Within r2SCAN, SnSiAs2 (P2/m) is found to have a cell volume per atom of 37.8 Å³/atom.